Calculated properties

| crystal | symmetry | case | method | remark | result |
|---|---|---|---|---|---|
| dissociation of adsorbed AlH3Cl into adsorbed AlH2Cl and H on Mo(110) | - | - | r2SCAN+rVV10//rev-vdW-DF2 | the same calculation in rev-vdW-DF2 missed its lab check; a bond is so stretched that an adsorbate may be little more than its pieces; the program warned about an electronic state; the barrier may be too low, as DFT didn't follow the whole path | Ea from the adsorbed reactant 0.42 eV |
| CH2CNH on Si-terminated CoSi2(111) | - | - | rev-vdW-DF2 | this method missed its lab check | adsorbate binding energy (negative = attractive) -2.21 eV; formation energy (gas-phase references: CH4, NH3, H2) 2.09 eV |
| Ca-doped tetragonal (P42/nmc) Hf0.5Zr0.5O2 with Ca on 6.25% of cation sites and compensating vacancies on 3.12% of O sites | - | epitaxial constraint: polar phase (111), biaxial strain -2%, orientation of lowest energy for this phase, 1 SQS, Hf15Zr15Ca2O62 | LDA | the same calculation in r2SCAN+rVV10 missed its lab check; the tetragonal cell is distorted, and is tetragonal only on average | tr(ε^S)/3 (static, relative) 25.0; strain-clamped static relative permittivity normal to the film, c axis at about 55° to the normal 29.2; minimum principal static dielectric constant (clamped, constant strain) 21.6; median principal value of the static relative permittivity tensor, constant strain 24.3; largest principal static dielectric constant at fixed strain 29.3 |
| amorphous InGaZnO4 with a low mass density of 5.24 g cm⁻³ | - | In atom (bonded to 6 O; 2.62 Å from the defect) at interstitial H (charge +1; as a hydroxyl; nearest metals In at 2.6 Å, In at 2.6 Å, In at 2.9 Å, Ga at 3.1 Å and In at 3.1 Å) | r²SCAN | such values missed their lab check, which had only other elements; a learned potential made the glass | ¹¹⁵In NQCC (C_Q) -103 MHz; electric-field-gradient (EFG) asymmetry η 0.80 |
| a 4-atom Rh cluster on Cu(100) | - | lowest heaped or upright form | r2SCAN+rVV10 | - | smallest Rh-Rh separation within the cluster 2.37 Å; shortest adsorbate–Cu(surface) distance 2.42 Å; cluster net charge from Bader analysis -0.64 e; total Hirshfeld spin moment of the cluster 3.0 μB; energy to detach the cluster from the support with its shape held frozen (positive if bound) 9.40 eV |
| a-SiO2 with an OH site density of 4.1 sites/nm² | - | reaction [CHO2]* + HfCp(NMe2)3 → NMe2* + [CHO2]Hf(C5H5)(NMe2)2 (HfCp(NMe2)3 = (cyclopentadienyl)tris(dimethylamido)hafnium) at a full inhibitor layer of HCOOH (bound by HCOOH + OH* → CHO2* + H2O; 4.1 per nm²), less one molecule per cell,, supercell area of 1.45 nm² | HSE06-D3(BJ)//r2SCAN+rVV10 | not checked against measurements; from a constrained structure, not a true saddle; one patch of a glass that a learned potential made; the slab has a lower form | transition-state energy referenced to the reactants at infinite separation -0.23 eV; activation barrier from the adsorbed state 0.80 eV |
| an antiparallel bilayer of PtSe2 midway between AbC AcB and AbC BaC stacking | - | at -4% biaxial strain, sites lettered from the bottom, anions in capitals | r2SCAN+rVV10 | not checked against measurements | total energy minus that of the AbC AcB-stacked structure 17.54 meV per unit cell; van der Waals gap (distance between facing atomic planes) 3.272 Å |
| beta-Si3N4 | P63/m | interstitial As, charge +2, 1 unpaired electron, no free-carrier scattering, averaged over directions | HSE06 (partly with r2SCAN force constants) + T-matrix and Boltzmann transport | the same calculation in r2SCAN missed its lab check on dopants that give free carriers; the defect's scattering is probably a little low; leaves out scattering by the defect's spin or reorientation; this method makes the pure crystal's conductivity far too high; rough, as an atom is too loosely held to be harmonic | lattice thermal conductivity (LTC) with 1 × 10^17 defects/cm^3 at room temperature 204 W/mK; phonon heat conductivity for 1 × 10¹⁸ defects per cubic centimetre at room temperature 202 W/mK; lattice thermal conductivity at room temperature for a defect concentration of 1 × 10¹⁹ cm⁻³ 186 W/mK; lattice thermal conductivity κL (300 K, 1e20 defects/cm³) 120 W/mK; lattice part of the thermal conductivity at room temperature with 1 × 10²¹ defects per cm³ 39.3 W/mK |
| amorphous In-Ga-Zn oxide (In:Ga:Zn = 1:3:6) | - | O atom (bonded to 1 Ga and 2 Zn; 3.14 Å from the defect) at an O vacancy (charge 0; the missing O was bonded to 1 In, 2 Ga and 1 Zn; nearest metals Ga at 1.6 Å, Ga at 1.7 Å, Zn at 1.8 Å, In at 2.8 Å and Ga at 3.2 Å) | r²SCAN | not checked against measurements; a learned potential made the glass; with the core hole its sign may differ | initial-state O 1s core-level shift (CLS) from the mean O binding energy in the defect-free film -0.01 eV; O 1s binding energy shift without final-state effects, relative to the same atom in the absence of the defect 0.00 eV |
| PSG with a cation fraction P/(P + Si) of 1/9 (model Si32P4O74) | - | reaction Si-O + HCl → Si-Cl + H-O of one molecule with one Si-O bond, at a typical Si–O–Si linkage of 141°, breaking bond 1.62 Å, target Si bonded to 4 O, leaving O to 2 Si | transition-state theory on r2SCAN+rVV10 | not checked against measurements; the glass is a bond-switching model; other bonds change too; the highest of 2 saddles; rough, as the saddle's unstable mode wasn't resolved; no tunnelling or back reaction | log10 of the pre-exponential factor in s⁻¹ at 900 °C, including the zero-point contribution 12.6 |
| MnI(CO)(g) dissociating to MnI(g) and CO(g) | - | - | ωB97M-V//ωB97X-D3(BJ) | not checked against measurements | bond cleavage energy at 0 K 0.64 eV |
| gaseous RuOBr2⁻ | - | doublet, anion of: dibromooxoruthenium | r2SCAN-D4//ωB97X-D3(BJ) | - | quartet-state electronic energy with respect to the doublet state 0.06 eV |
| gas-phase reaction RhO2 → Rh + O2 | - | - | PBE0-D3(BJ) | not checked against measurements; spin-orbit coupling is treated only roughly; a ground state's spin is unsure | molar reaction enthalpy at 298 K 279.9 kJ mol⁻¹; entropy change on reaction at a temperature of 298 K and a pressure of 1 bar 116 J/(mol K) |
| aqueous conversion of [As(HPO4)(OH)4]⁻ (trigonal bipyramidal, singlet, ligand bound by 1 phosphoryl O, protonated at phosphoryl O) to [AsO(H2PO4)(OH)3]⁻ (trigonal bipyramidal, singlet, ligand bound by 1 phosphoryl O, protonated at phosphoryl O ×2) | - | balanced by liquid water; ligand, in any protonation state: phosphate | r2SCAN-D4/SMD//B3LYP-D4 with no outer waters | not checked against measurements | ΔG°(25 °C) 8.5 kJ mol⁻¹ |
| amorphous Co65Al35 | - | melt-quenched, begun with parallel moments, atoms at rest | r2SCAN + Kubo-Greenwood on PBEsol geometries | the same calculation in PBEsol missed its lab check on glasses; one sample is partly crystalline; this functional tends to overestimate metals' moments; a learned potential made the glass | residual resistivity of one spin channel alone (spin parallel to the starting moments) 120 μΩ cm; residual resistivity of one spin channel alone (spin antiparallel to the starting moments) 480 μΩ cm |
| (2×1)-reconstructed Si(100) surface with each dimer atom capped by one Cl | - | C atom (in C6H10; bonded to 3 H and C; one of 2 alike) of reacted 3-hexyne (turned into C6H10Cl (with Cl from the slab, on Si)), areal coverage of 0.85 per square nanometer | HSE06 ΔSCF on r2SCAN+rVV10 geometries | other products may be lower | C 1s XPS binding energy referred to the vacuum level of the surface before adsorption and calibrated to a single measured peak 289.90 eV |
| the aqueous cleavage of the In-N bond of [In(OH)3-NH2]⁻ (a cluster model of InN in an alkali) by F⁻ | - | 3 further explicit waters, etchant at 1 mol/L, a path on which the metal first binds the new group | ωB97M-V/SMD//B3LYP-D4 | this method missed its lab check; continuum solvation is poor at so high a charge; the metal has fewer neighbors than in many solids, so may react far more easily than its film; the metal may hold too few waters; ωB97M-V's barriers on metals are below measured ones | effective activation Gibbs energy at 25 °C (maximum rise above the lowest preceding minimum, reactants included) 26.7 kJ mol⁻¹; log10 of the per-bond transition state theory rate in s⁻¹ at 25 °C in 1 M etchant 8.1 |
| isolated neutral Kr–Os diatomic system | - | spin treatment: unrestricted, state: lowest found | scalar-relativistic r2SCAN | - | N↑ − N↓ at 0.35 Å separation 2; N↑ − N↓ at 0.4 Å separation 0.00; N↑ − N↓ at 0.45 Å separation 0.00; N↑ − N↓ at 0.5 Å separation 0.00; N↑ − N↓ at 0.6 Å separation 0.00; N↑ − N↓ at 0.7 Å separation 0.00 |
| amorphous Ga-Zn-O with Ga:Zn = 1:5 | - | Zn atom (neighbours O at 1.91, 1.93 and 1.93 Å; nearest metal Zn at 2.95 Å; 1.92 Å from the defect) at an O vacancy (charge +1; the missing O was bonded to 4 Zn; nearest metals Zn at 1.7 Å, Zn at 1.9 Å, Zn at 2.1 Å, Zn at 2.5 Å and Zn at 3.4 Å) | HSE06 on r2SCAN geometries | not checked against measurements; a learned potential made the glass; the isotropic part lacks core polarization; this form is never the stable one in HSE06 | ⁶⁷Zn isotropic hf coupling 32.4 MHz; smallest-magnitude principal value of the ⁶⁷Zn hyperfine tensor 28.0 MHz; principal ⁶⁷Zn hyperfine coupling constant of intermediate magnitude 28.1 MHz; principal ⁶⁷Zn hyperfine coupling constant of largest magnitude 41.1 MHz |
| CH3C(CH3)O* + O* → CH3C(CH2)O* + OH* step on the (0001) surface of Ru | - | - | harmonic transition-state theory on optB88-vdW//rev-vdW-DF2 | the same calculation in rev-vdW-DF2 missed its lab check on barriers; the barrier may be too low, as DFT didn't follow the whole path | log10 of the forward rate constant in site⁻¹ s⁻¹ at 200 °C and unit coverages 4.1; log10 of the forward rate constant in site⁻¹ s⁻¹ at 300 °C and unit coverages 5.8; log10 of the forward rate constant in site⁻¹ s⁻¹ at 400 °C and unit coverages 7.0; log10 of the reverse rate constant in s⁻¹ at 300 °C, per site at unit coverages 7.3 |
| Nb | No. 229 | tensile axis ∥ [100], all other σij = 0 | RPBE | - | true stress σ at a tensile strain of 1% 1.52 GPa; true stress σ at a tensile strain of 2.5% 3.68 GPa; true stress σ at a tensile strain of 5% 6.86 GPa |
| reaction SiH2Cl2* → SiH2Cl* + Cl* on Ni/Si-terminated NiSi(111) precovered with 1.9 acac per nm² | - | 1.54 nm² cell, acac: acetylacetonate | rev-vdW-DF2 | this method missed its lab check on clean surfaces' barriers; it binds differently on the clean surface; the clean surface's cell may differ in width; the clean surface's value is doubtful | TS energy shift, covered minus clean surface, gas-referenced -0.31 eV |
| an antiparallel bilayer of HfS2 on GaS midway between AbbA BaC and AbbA CbA stacking | - | sites lettered from the bottom, anions in capitals, strained to a common lattice | HSE06-D3(BJ) on r2SCAN+rVV10 geometries | not checked against measurements; sensitive to the layer spacing, which this method didn't relax | energy with respect to the AbbA BaC stacking configuration 9.96 meV per unit cell |
| amorphous mixed oxide of indium, gallium and zinc in the atomic proportions 3:2:1 | - | In atom (bonded to 5 O and 1 H; to 6 O without the defect; 2.27 Å from the defect) at an O vacancy holding one H (charge +1; as H on metal; the missing O was bonded to 3 In and 1 Ga; nearest metals Ga at 2.1 Å, In at 2.2 Å, In at 2.3 Å, In at 2.6 Å and Zn at 3.6 Å) | HSE06 on r2SCAN geometries | such values missed their lab check, which had only other elements; a learned potential made the glass | ¹¹⁵In NQCC (C_Q) 228 MHz |